First-principles data

We ran HSE06 on AgBrF8Rb2 (Immm) and found that its computed least direct gap is 2.86 eV.

When InMgSc (P3m1) (nonmagnetic calculation) is calculated with r2SCAN, the formation energy is -0.34 eV/atom.

We ran PBE on half-Heusler PtSnTi and found that its shear modulus is 56 GPa and its Young's modulus is 148 GPa.

When Cl9Cs3V2 (P-3m1) is calculated with r2SCAN+rVV10, the density is 3.55 g/cm³, the energy above competing phases is 35 meV/atom and the cohesive energy is 3.75 eV/atom.

We ran r2SCAN on Mn3NaTe4 (R-3m) and found that its computed band gap is 0.00 eV.

We ran r2SCAN+U on Cd3Mn2O5 (C2/m) and found that its size of the spin polarisation at Fermi level is 0.0 % and its lead of parallel spins over the best other order is -13 meV per magnetic atom.

When Al4Ni3Sc2Si6 (I4/mmm) is calculated with r2SCAN, the density is 4.03 g/cm³, the energy above competing phases is 45 meV/atom, the cohesive energy is 4.80 eV/atom and the states at Fermi level is 0.21 per eV per atom.

We ran HSE06 on Ba2F3I (P-3m1) and found that its computed least direct gap is 5.94 eV.

We ran r2SCAN on As4MgMn4Zn (I-42m) and found that its density is 4.84 g/cm³ and its cohesive energy is 3.20 eV/atom.

When CaLa2P2 (I4/mmm) is calculated with r2SCAN, the volume is 31.5 Å³/atom.

When Bi2Br4O2Pt (Pnnm) is calculated with r2SCAN+rVV10, the volume is 22.9 Å³/atom.

When Be5I2Se4 (P-4m2) is calculated with r2SCAN+rVV10, the net magnetic moment is 0.00 μB/atom.